| Crystal | Symmetry | System | Theory | Remark | Result |
|---|---|---|---|---|---|
| hexagonal SrGa<sub>2</sub> | P6/mmm, #191 | r2SCAN-optimized geometry | LAK + Boltzmann transport with a constant mean free path | the same calculation in r2SCAN missed its lab check; the mean Hall coefficient's sign depends on the scattering that is assumed; so anisotropic that a polycrystal's value can lie far from the mean | ordinary weak-field Hall coefficient at 295 K (negative if electron-like) (field along a) -4.87 ×10⁻¹⁰ m³/C; ordinary weak-field Hall coefficient at 295 K (negative if electron-like) (field along c) 10.4 ×10⁻¹⁰ m³/C; ordinary weak-field Hall coefficient at 295 K (negative if electron-like) (averaged over directions) 0.213 ×10⁻¹⁰ m³/C |
| LaI | P63/mmc | r2SCAN structure | r2SCAN + Boltzmann transport with a constant relaxation time | this method missed its lab check on Hall coefficients for a constant mean free path; the structure isn't fully relaxed; without dispersion, so weakly bound layers or chains may lie too far apart; so anisotropic that a polycrystal's value can lie far from the mean | ordinary weak-field Hall coefficient at 295 K (negative if electron-like) (field along a) -17.5 ×10⁻¹⁰ m³/C; ordinary weak-field Hall coefficient at 295 K (negative if electron-like) (field along c) -16.5 ×10⁻¹⁰ m³/C; ordinary weak-field Hall coefficient at 295 K (negative if electron-like) (averaged over directions) -17.1 ×10⁻¹⁰ m³/C |
| tetragonal Li<sub>2</sub>Ca<sub>2</sub>Ta<sub>3</sub>O<sub>10</sub> | I4/mmm, #139 | r2SCAN-optimized geometry | r2SCAN+SOC + Boltzmann transport with a constant mean free path | the same calculation in r2SCAN missed its lab check; so anisotropic that a polycrystal's value can lie far from the mean; numerically unsure, as it hardly conducts in one direction | ordinary weak-field Hall coefficient at 295 K (negative if electron-like) (field along a) -25.0 ×10⁻¹⁰ m³/C; ordinary weak-field Hall coefficient at 295 K (negative if electron-like) (field along c) -13.7 ×10⁻¹⁰ m³/C; ordinary weak-field Hall coefficient at 295 K (negative if electron-like) (averaged over directions) -21.2 ×10⁻¹⁰ m³/C |
| cubic AgCdSb | F-43m, #216 | r2SCAN-optimized geometry | HSE06 + Boltzmann transport with a constant relaxation time | the same calculation in r2SCAN missed its lab check on Hall coefficients for a constant mean free path; without dispersion, so weakly bound layers or chains may lie too far apart; the mean Hall coefficient's sign depends on the scattering that is assumed | ordinary weak-field Hall coefficient at 295 K (negative if electron-like) -2.62 ×10⁻¹⁰ m³/C |